r2SCAN+rVV10//rev-vdW-DF2 run on SiF₃N(CH₃)₂ on the Si-terminated ZrSi₂(021) surface (axes c < a < b) (remark: the same calculation in rev-vdW-DF2 missed its lab check on binding energies) finished: harmonic ΔG_ads at 200 °C, 10 Pa = 0.73 eV, harmonic ΔG_ads at 300 °C, 10 Pa = 0.98 eV, harmonic ΔG_ads at 400 °C, 10 Pa = 1.22 eV
r2SCAN+rVV10//rev-vdW-DF2 run on AlH₂F(ads) on NiAl(100) with Al termination (remark: the same calculation in rev-vdW-DF2 missed its lab check on binding energies) finished: harmonic ΔG_ads at 200 °C, 10 Pa = -1.66 eV, harmonic ΔG_ads at 300 °C, 10 Pa = -1.41 eV, harmonic ΔG_ads at 400 °C, 10 Pa = -1.16 eV